Calculated properties

wolframite-type scandium niobate (space group P2/c, monoclinic); hybrid DFT (HSE06); HSE06 BTE lattice thermal conductivity κ<sub>L</sub> in the best-conducting direction at 300 K: 10.81 W/(m K)
HgCd4Te5 (space group R3m), temperature: 300; hybrid DFT (HSE06); HSE06 BTE lattice thermal conductivity κ<sub>L</sub> in the best-conducting direction at 300 K: 2.63 W/(m K); orientation-averaged phonon thermal conductivity at 300 K excluding phonon-isotope scattering (BTE with the HSE06 hybrid functional): 2.44 W/(m K); fraction of the scattering of heat-carrying phonons arising from four-phonon (4ph) processes in an HSE06 Boltzmann transport calculation at 300 K: 30.0 %; phonon MFP at 50% of cumulative κ<sub>L</sub> at 300 K from the HSE06 Boltzmann transport equation: 75.8 nm; 300 K lattice thermal conductivity (LTC) along a from the Peierls–Boltzmann equation using HSE06: 2.63 W/(m K); phononic thermal conductivity κ<sub>ph</sub> parallel to the crystallographic b axis at 300 K from the BTE at the HSE06 level: 2.63 W/(m K)
CdGa<sub>4</sub>Sb<sub>4</sub>Se (space group R3m, rhombohedral); hybrid DFT (HSE06); HSE06 BTE lattice thermal conductivity κ<sub>L</sub> in the best-conducting direction at 300 K: 13.09 W/(m K)
magnesium chromite (space group Fd-3m, cubic), temperature: 300; hybrid DFT (HSE06) (remark: without scattering by spins); HSE06 BTE lattice thermal conductivity κ<sub>L</sub> in the best-conducting direction at 300 K: 60.43 W/(m K); orientation-averaged phonon thermal conductivity at 300 K excluding phonon-isotope scattering (BTE with the HSE06 hybrid functional): 61.61 W/(m K); 300 K lattice thermal conductivity (LTC) along a from the Peierls–Boltzmann equation using HSE06: 60.43 W/(m K); phononic thermal conductivity κ<sub>ph</sub> parallel to the crystallographic b axis at 300 K from the BTE at the HSE06 level: 60.43 W/(m K); lattice part of the thermal conductivity parallel to c at 300 K (Boltzmann transport theory, HSE06 hybrid DFT): 60.43 W/(m K)
DySnSbO<sub>6</sub> (space group P312, trigonal); hybrid DFT (HSE06); HSE06 BTE lattice thermal conductivity κ<sub>L</sub> in the best-conducting direction at 300 K: 13.41 W/(m K)
SrCu<sub>2</sub>O<sub>2</sub> (space group I4<sub>1</sub>/amd, tetragonal); hybrid DFT (HSE06); HSE06 BTE lattice thermal conductivity κ<sub>L</sub> in the best-conducting direction at 300 K: 2.43 W/(m K)
Cu<sub>2</sub>GeTe<sub>2</sub>Se (space group Cmc2<sub>1</sub>, orthorhombic), temperature: 300; hybrid DFT (HSE06); HSE06 BTE lattice thermal conductivity κ<sub>L</sub> in the best-conducting direction at 300 K: 4.53 W/(m K); orientation-averaged phonon thermal conductivity at 300 K excluding phonon-isotope scattering (BTE with the HSE06 hybrid functional): 4.35 W/(m K); fraction of the scattering of heat-carrying phonons arising from four-phonon (4ph) processes in an HSE06 Boltzmann transport calculation at 300 K: 13.1 %; phonon MFP at 50% of cumulative κ<sub>L</sub> at 300 K from the HSE06 Boltzmann transport equation: 107.4 nm; 300 K lattice thermal conductivity (LTC) along a from the Peierls–Boltzmann equation using HSE06: 4.25 W/(m K); phononic thermal conductivity κ<sub>ph</sub> parallel to the crystallographic b axis at 300 K from the BTE at the HSE06 level: 4.10 W/(m K)
yttrium oxyselenide (space group P-3m1, trigonal); hybrid DFT (HSE06); HSE06 BTE lattice thermal conductivity κ<sub>L</sub> in the best-conducting direction at 300 K: 14.75 W/(m K)
ordered CdTe<sub>0.25</sub>S<sub>0.75</sub> (space group R3m, rhombohedral); hybrid DFT (HSE06); HSE06 BTE lattice thermal conductivity κ<sub>L</sub> in the best-conducting direction at 300 K: 5.70 W/(m K)
Al<sub>4</sub>GeSb<sub>2</sub>Te (space group I-42m, tetragonal), temperature: 300; HSE06+D3; HSE06 BTE lattice thermal conductivity κ<sub>L</sub> in the best-conducting direction at 300 K: 31.32 W/(m K); orientation-averaged phonon thermal conductivity at 300 K excluding phonon-isotope scattering (BTE with the HSE06 hybrid functional): 31.64 W/(m K); fraction of the scattering of heat-carrying phonons arising from four-phonon (4ph) processes in an HSE06 Boltzmann transport calculation at 300 K: 12.6 %; phonon MFP at 50% of cumulative κ<sub>L</sub> at 300 K from the HSE06 Boltzmann transport equation: 460.8 nm; 300 K lattice thermal conductivity (LTC) along a from the Peierls–Boltzmann equation using HSE06: 31.32 W/(m K); phononic thermal conductivity κ<sub>ph</sub> parallel to the crystallographic b axis at 300 K from the BTE at the HSE06 level: 31.32 W/(m K)
GdAsTe (space group Pnma), temperature: 300; hybrid DFT (HSE06) (remark: without scattering by spins, k-mesh untested); HSE06 BTE lattice thermal conductivity κ<sub>L</sub> in the best-conducting direction at 300 K: 7.21 W/(m K); orientation-averaged phonon thermal conductivity at 300 K excluding phonon-isotope scattering (BTE with the HSE06 hybrid functional): 5.33 W/(m K); 300 K lattice thermal conductivity (LTC) along a from the Peierls–Boltzmann equation using HSE06: 4.77 W/(m K); phononic thermal conductivity κ<sub>ph</sub> parallel to the crystallographic b axis at 300 K from the BTE at the HSE06 level: 7.21 W/(m K); lattice part of the thermal conductivity parallel to c at 300 K (Boltzmann transport theory, HSE06 hybrid DFT): 3.65 W/(m K)
ScInTe<sub>3</sub> (space group R3m, rhombohedral), temperature: 300; HSE06+D3; HSE06 BTE lattice thermal conductivity κ<sub>L</sub> in the best-conducting direction at 300 K: 5.36 W/(m K); orientation-averaged phonon thermal conductivity at 300 K excluding phonon-isotope scattering (BTE with the HSE06 hybrid functional): 4.37 W/(m K); fraction of the scattering of heat-carrying phonons arising from four-phonon (4ph) processes in an HSE06 Boltzmann transport calculation at 300 K: 11.4 %; phonon MFP at 50% of cumulative κ<sub>L</sub> at 300 K from the HSE06 Boltzmann transport equation: 37.4 nm; 300 K lattice thermal conductivity (LTC) along a from the Peierls–Boltzmann equation using HSE06: 5.36 W/(m K); phononic thermal conductivity κ<sub>ph</sub> parallel to the crystallographic b axis at 300 K from the BTE at the HSE06 level: 5.36 W/(m K)
chalcopyrite magnesium silicon arsenide; hybrid DFT (HSE06); HSE06 BTE lattice thermal conductivity κ<sub>L</sub> in the best-conducting direction at 300 K: 19.93 W/(m K)
CaZnOS (space group P63mc); hybrid DFT (HSE06); HSE06 BTE lattice thermal conductivity κ<sub>L</sub> in the best-conducting direction at 300 K: 7.20 W/(m K); Δκ<sub>L</sub>/κ<sub>L</sub> from natural to isotopically pure composition (HSE06, 300 K): 2.0 %
Ba<sub>3</sub>GaN<sub>3</sub> (space group P6<sub>3</sub>/m, hexagonal); hybrid DFT (HSE06); HSE06 BTE lattice thermal conductivity κ<sub>L</sub> in the best-conducting direction at 300 K: 3.19 W/(m K); Δκ<sub>L</sub>/κ<sub>L</sub> from natural to isotopically pure composition (HSE06, 300 K): 0.4 %
Ag<sub>2</sub>HgGeS<sub>4</sub> (space group Pc, monoclinic), temperature: 300; hybrid DFT (HSE06); HSE06 BTE lattice thermal conductivity κ<sub>L</sub> in the best-conducting direction at 300 K: 0.55 W/(m K); orientation-averaged phonon thermal conductivity at 300 K excluding phonon-isotope scattering (BTE with the HSE06 hybrid functional): 0.53 W/(m K); fraction of the scattering of heat-carrying phonons arising from four-phonon (4ph) processes in an HSE06 Boltzmann transport calculation at 300 K: 25.6 %; phonon MFP at 50% of cumulative κ<sub>L</sub> at 300 K from the HSE06 Boltzmann transport equation: 45.5 nm; 300 K lattice thermal conductivity (LTC) along a from the Peierls–Boltzmann equation using HSE06: 0.55 W/(m K); phononic thermal conductivity κ<sub>ph</sub> parallel to the crystallographic b axis at 300 K from the BTE at the HSE06 level: 0.51 W/(m K)
magnesium metaborate (space group C2/c, monoclinic); hybrid DFT (HSE06); HSE06 BTE lattice thermal conductivity κ<sub>L</sub> in the best-conducting direction at 300 K: 28.31 W/(m K)
stannite-type CuZn<sub>2</sub>GaSe<sub>4</sub>, temperature: 300; hybrid DFT (HSE06); HSE06 BTE lattice thermal conductivity κ<sub>L</sub> in the best-conducting direction at 300 K: 9.23 W/(m K); orientation-averaged phonon thermal conductivity at 300 K excluding phonon-isotope scattering (BTE with the HSE06 hybrid functional): 8.61 W/(m K); fraction of the scattering of heat-carrying phonons arising from four-phonon (4ph) processes in an HSE06 Boltzmann transport calculation at 300 K: 13.0 %; phonon MFP at 50% of cumulative κ<sub>L</sub> at 300 K from the HSE06 Boltzmann transport equation: 133.1 nm; 300 K lattice thermal conductivity (LTC) along a from the Peierls–Boltzmann equation using HSE06: 8.10 W/(m K); phononic thermal conductivity κ<sub>ph</sub> parallel to the crystallographic b axis at 300 K from the BTE at the HSE06 level: 8.10 W/(m K)
La2ReO5 (space group I4/m), temperature: 300; hybrid DFT (HSE06); HSE06 BTE lattice thermal conductivity κ<sub>L</sub> in the best-conducting direction at 300 K: 5.48 W/(m K); orientation-averaged phonon thermal conductivity at 300 K excluding phonon-isotope scattering (BTE with the HSE06 hybrid functional): 5.35 W/(m K); fraction of the scattering of heat-carrying phonons arising from four-phonon (4ph) processes in an HSE06 Boltzmann transport calculation at 300 K: 4.7 %; phonon MFP at 50% of cumulative κ<sub>L</sub> at 300 K from the HSE06 Boltzmann transport equation: 60.5 nm; 300 K lattice thermal conductivity (LTC) along a from the Peierls–Boltzmann equation using HSE06: 5.29 W/(m K); phononic thermal conductivity κ<sub>ph</sub> parallel to the crystallographic b axis at 300 K from the BTE at the HSE06 level: 5.29 W/(m K)
NaP<sub>4</sub>N<sub>7</sub> (space group C2/c, monoclinic); hybrid DFT (HSE06); HSE06 BTE lattice thermal conductivity κ<sub>L</sub> in the best-conducting direction at 300 K: 28.78 W/(m K)
Tl<sub>2</sub>TiO<sub>3</sub> (space group Pnma, orthorhombic); hybrid DFT (HSE06); HSE06 BTE lattice thermal conductivity κ<sub>L</sub> in the best-conducting direction at 300 K: 1.47 W/(m K)
ZnAlPS (space group Pmn2<sub>1</sub>, orthorhombic), temperature: 300; hybrid DFT (HSE06); HSE06 BTE lattice thermal conductivity κ<sub>L</sub> in the best-conducting direction at 300 K: 18.67 W/(m K); orientation-averaged phonon thermal conductivity at 300 K excluding phonon-isotope scattering (BTE with the HSE06 hybrid functional): 17.76 W/(m K); fraction of the scattering of heat-carrying phonons arising from four-phonon (4ph) processes in an HSE06 Boltzmann transport calculation at 300 K: 7.9 %; phonon MFP at 50% of cumulative κ<sub>L</sub> at 300 K from the HSE06 Boltzmann transport equation: 329.4 nm; 300 K lattice thermal conductivity (LTC) along a from the Peierls–Boltzmann equation using HSE06: 18.67 W/(m K); phononic thermal conductivity κ<sub>ph</sub> parallel to the crystallographic b axis at 300 K from the BTE at the HSE06 level: 15.31 W/(m K)
langasite-type BTGS, temperature: 300; hybrid DFT (HSE06); HSE06 BTE lattice thermal conductivity κ<sub>L</sub> in the best-conducting direction at 300 K: 3.53 W/(m K); orientation-averaged phonon thermal conductivity at 300 K excluding phonon-isotope scattering (BTE with the HSE06 hybrid functional): 2.76 W/(m K); fraction of the scattering of heat-carrying phonons arising from four-phonon (4ph) processes in an HSE06 Boltzmann transport calculation at 300 K: 7.9 %; phonon MFP at 50% of cumulative κ<sub>L</sub> at 300 K from the HSE06 Boltzmann transport equation: 41.6 nm; 300 K lattice thermal conductivity (LTC) along a from the Peierls–Boltzmann equation using HSE06: 2.36 W/(m K); phononic thermal conductivity κ<sub>ph</sub> parallel to the crystallographic b axis at 300 K from the BTE at the HSE06 level: 2.36 W/(m K)
cadmium hafnate (space group R-3, rhombohedral), temperature: 300; hybrid DFT (HSE06); HSE06 BTE lattice thermal conductivity κ<sub>L</sub> in the best-conducting direction at 300 K: 6.63 W/(m K); orientation-averaged phonon thermal conductivity at 300 K excluding phonon-isotope scattering (BTE with the HSE06 hybrid functional): 6.13 W/(m K); fraction of the scattering of heat-carrying phonons arising from four-phonon (4ph) processes in an HSE06 Boltzmann transport calculation at 300 K: 8.6 %; phonon MFP at 50% of cumulative κ<sub>L</sub> at 300 K from the HSE06 Boltzmann transport equation: 63.9 nm; 300 K lattice thermal conductivity (LTC) along a from the Peierls–Boltzmann equation using HSE06: 6.63 W/(m K); phononic thermal conductivity κ<sub>ph</sub> parallel to the crystallographic b axis at 300 K from the BTE at the HSE06 level: 6.63 W/(m K)
TiGeO4 (space group Cmmm); hybrid DFT (HSE06); HSE06 BTE lattice thermal conductivity κ<sub>L</sub> in the best-conducting direction at 300 K: 26.88 W/(m K)
Ga4TiO8 (space group C2/m); hybrid DFT (HSE06); HSE06 BTE lattice thermal conductivity κ<sub>L</sub> in the best-conducting direction at 300 K: 16.79 W/(m K); Δκ<sub>L</sub>/κ<sub>L</sub> from natural to isotopically pure composition (HSE06, 300 K): 0.71 %
chalcopyrite BeSiAs<sub>2</sub> (space group I-42d, tetragonal), temperature: 300; hybrid DFT (HSE06); HSE06 BTE lattice thermal conductivity κ<sub>L</sub> in the best-conducting direction at 300 K: 140.45 W/(m K); orientation-averaged phonon thermal conductivity at 300 K excluding phonon-isotope scattering (BTE with the HSE06 hybrid functional): 139.75 W/(m K); fraction of the scattering of heat-carrying phonons arising from four-phonon (4ph) processes in an HSE06 Boltzmann transport calculation at 300 K: 14.5 %; phonon MFP at 50% of cumulative κ<sub>L</sub> at 300 K from the HSE06 Boltzmann transport equation: 437.2 nm; 300 K lattice thermal conductivity (LTC) along a from the Peierls–Boltzmann equation using HSE06: 137.28 W/(m K); phononic thermal conductivity κ<sub>ph</sub> parallel to the crystallographic b axis at 300 K from the BTE at the HSE06 level: 137.28 W/(m K)
samarium arsenate (space group I4<sub>1</sub>/a, tetragonal), temperature: 300; hybrid DFT (HSE06); HSE06 BTE lattice thermal conductivity κ<sub>L</sub> in the best-conducting direction at 300 K: 8.81 W/(m K); orientation-averaged phonon thermal conductivity at 300 K excluding phonon-isotope scattering (BTE with the HSE06 hybrid functional): 8.01 W/(m K); fraction of the scattering of heat-carrying phonons arising from four-phonon (4ph) processes in an HSE06 Boltzmann transport calculation at 300 K: 2.8 %; phonon MFP at 50% of cumulative κ<sub>L</sub> at 300 K from the HSE06 Boltzmann transport equation: 39.4 nm; 300 K lattice thermal conductivity (LTC) along a from the Peierls–Boltzmann equation using HSE06: 8.81 W/(m K); phononic thermal conductivity κ<sub>ph</sub> parallel to the crystallographic b axis at 300 K from the BTE at the HSE06 level: 8.81 W/(m K)
Cu3TaSe2S2 (space group Cmm2); hybrid DFT (HSE06); HSE06 BTE lattice thermal conductivity κ<sub>L</sub> in the best-conducting direction at 300 K: 4.99 W/(m K)
PbW2O8 (space group P2/c); hybrid DFT (HSE06); HSE06 BTE lattice thermal conductivity κ<sub>L</sub> in the best-conducting direction at 300 K: 6.65 W/(m K)
chalcopyrite MgSnAs<sub>2</sub> (space group I-42d, tetragonal); hybrid DFT (HSE06); HSE06 BTE lattice thermal conductivity κ<sub>L</sub> in the best-conducting direction at 300 K: 14.54 W/(m K)
delafossite LaCuO<sub>2</sub> (space group R-3m, rhombohedral); hybrid DFT (HSE06); HSE06 BTE lattice thermal conductivity κ<sub>L</sub> in the best-conducting direction at 300 K: 24.28 W/(m K)